crystal  system  theory  remark  result
product complex for SiCl(CH₃)₃ + Si(O)(OSiH₃)₃ → SiCl(CH₂)(CH₃)₂ + Si(OH)(OSiH₃)₃ in the gas phase  doublet; second reactant: a molecular model of a non-bridging oxygen, which is an Si-O radical; surface modeled: silica  ωB97X-D3(BJ)  -  C–H distance (bond broken in the reaction) 3.17 Å; bond order (Mayer) of the C–H bond broken on going from reactants to products 0.00; oxygen–hydrogen distance for the bond that the reaction forms 0.97 Å; Mayer bond index of the O-H bond that the reaction creates 0.91
amorphous HfO₂ with 6.7 OH/nm²  reaction O-H* + HfCp(NMe2)3 → O-Hf(C5H5)(NMe2)2* + HNMe2 (HfCp(NMe2)3 = (cyclopentadienyl)tris(dimethylamido)hafnium) at a full inhibitor layer of aniline (bound by aniline + OH* → C6H6N* + H2O; 4.2 per nm²), 1.19 nm² periodic slab, gas held at 10 Pa  transition-state theory on HSE06-D3(BJ)//r2SCAN+rVV10  not checked against measurements; a surface atom is drawn up, over an unknown barrier; an unconfirmed saddle; one patch of a glass that a learned potential made; with estimated vibrations  Arrhenius activation energy E_a with the adsorbed state as initial state, T = 250 °C 2.46 eV; log10 of the first-order rate constant for reaction of the adsorbed species, in s⁻¹, at 250 °C -15.6; log10 of the reaction probability per impingement at T = 250 °C -28.2
aqueous cleavage of the Si-N bond of Si(OH)2-NH in the ring Si(OH)2NH(SiH2NH)2 (a cluster model of silicon nitride) by F⁻  3 added explicit waters, c(etchant) = 1 mol/L, along the associative path  ωB97M-V/SMD//B3LYP-D4  this method missed its lab check; ωB97M-V's Si-N barriers are far below those from measured etch rates  Gibbs free energy barrier at 25 °C (largest rise from the reactants or any preceding minimum) 68.6 kJ/mol; log10 of the Eyring rate constant per bond (s⁻¹) at 25 °C and 1 M etchant 0.8; per-bond log_10(k_TST/L mol⁻¹ s⁻¹) at 25 °C in the dilute limit 0.8
Hf₀.₅Zr₀.₅O₂-on-SiO₂ dielectric stack on the (001) surface of silicon  model's 3 O atoms bonded to one Hf and one Si in the amorphous SiO2 on the channel's lower face in a stack  PBEsol on HSE06 geometries  atoms' shifts narrowly missed their lab check; one small model of the interface; includes this model's interface dipole  mean ΔE_B(O 1s) (initial state, relative to mean E_B inside amorphous SiO₂ on the channel top surface) -0.64 eV; lowest oxygen 1s binding-energy shift without final-state effects, measured from the mean line position inside the amorphous SiO₂ on the channel's upper surface -0.78 eV; highest O 1s binding-energy shift in the initial-state approximation, referenced to the average inside the amorphous SiO₂ on top of the channel -0.53 eV
one Mo atom on free-standing monolayer 1H-MoS2 with Nb in place of one Mo  relaxed adsorption geometry  r2SCAN+rVV10  -  Bader partial charge of molybdenum 0.89 e; m_Hirshfeld(Mo) 3.85 Bohr magnetons; total magnetisation 5 Bohr magnetons; shortest Mo-S distance 2.45 Å; shortest Mo-Nb distance 3.07 Å
InGaZnO₄ (amorphous)  O atom (bonded to 2 In and 1 Ga; 3.90 Å from the defect) at interstitial H (charge -1; as a hydroxyl; nearest metals Zn at 2.4 Å, Ga at 2.4 Å, Zn at 2.5 Å, In at 2.7 Å and In at 2.8 Å)  LAK on r2SCAN geometries  such values missed their lab check; a learned potential made the glass; metals trap two of the electrons, and in HSE06 such forms are almost never as stable as charge +1  C_Q(¹⁷O) 3.69 MHz
NH₃ adsorbed on GaN(0001) with 3/4 ML Cl (three Cl per four top Ga atoms)  not dissociated, surface concentration 0.95E14 cm-2  RPBE-D3//r2SCAN+rVV10  not checked against measurements; distant slab atoms move, so it may depend on the cell's size; the slab has an unscreened polarization field; at best metastable, as a reacted form is lower in r2SCAN+rVV10  E_slab+ads − E_slab − E_ads,free -1.13 eV
uncovered (0001) face of ruthenium  surface Ru atom (bonded to 9 Ru, and to O of the adsorbate; 0.1 Å above the adsorbate-free surface's top heavy atom; one of 4 alike) beside the adsorbed product of the step MoO2Cl2 → MoOCl2* + O*, adsorbate coverage of 0.99 per nm²  r2SCAN ΔSCF on r2SCAN+rVV10 geometries  its lab check passed, but had no case like this; the product may have lower forms  Ru 3d5/2 XPS peak position on a Fermi-referenced binding-energy scale calibrated with one measured line 279.91 eV; ΔE_B(Ru 3d5/2) relative to the substrate line -0.09 eV; initial-state contribution to the substrate-referenced ruthenium 3d5/2 binding-energy shift 0.03 eV; screening component of the substrate-referenced ruthenium 3d5/2 binding-energy shift -0.12 eV
the reaction BHOC(CH3)(CHC(CH3)(O))* → BOC(CH3)(CHC(CH3)(O))* + H* on Ir(111)  -  harmonic transition-state theory on RPBE//rev-vdW-DF2  no saddle, as the path falls straight to the products  log10(k_f/s⁻¹) at 200 °C 9.4; log10(k_f/s⁻¹) at 300 °C 9.9; log10(k_f/s⁻¹) at 400 °C 10.2; log₁₀(k_−1/s⁻¹), reverse step, per site with θ = 1 for each reacting adsorbate, T = 300 °C 3.3
atomic O adsorbed on Mo(110)  -  RPBE//rev-vdW-DF2  the same calculation in rev-vdW-DF2 missed its lab check  ΔE_form (ref. H₂O(g) and H₂(g)) -1.41 eV
OH-terminated α-cristobalite SiO₂(101) bearing 4.9 single Si–OH groups per square nanometer  Ru atom (in H3N2Ru; bonded to 2 N, and to 2 O of the surface) of the adsorbed product of the step O-Ru(C5H5)* + N2H4 → O-Ru(NHNH2)* + CpH (earlier: RuCp2 binds at O-H and loses Cp as CpH), adsorbate coverage of 0.61 per nm²  PBEsol ΔSCF on r2SCAN+rVV10 geometries  not checked against measurements; the product may have lower forms; about the mean of a spin-split line; less sure for a transition metal in a compound  core-level Ru 3d5/2 binding-energy shift (relative to Ru bonded to 10 C in gaseous RuCp2) 0.85 eV
GaAs (F-43m) with Bi replacing 1.56% of the As atoms (3.4×10²⁰ cm⁻³)  neutral dopants in a periodic supercell, undoped r2SCAN lattice parameters, without SOC  DFT (r2SCAN)  not checked against measurements  root-mean-square matrix element for electron scattering by dopants, multiplied by the cell volume, at wavevector transfer 0.96 Å⁻¹ and 0.43 eV from the band edge 43 eV Å³